MACE-MPA-0 (machine-learned potential) gives rhombohedral LuGaAl2O6 [R3, #146] a G_Hill of 90.92 GPa, a Young's modulus (Voigt–Reuss–Hill average) of 235.3 GPa, a c11 of 344.9 GPa, a c12 of 156.9 GPa, a c13 of 105.3 GPa and a c33 of 302.0 GPa.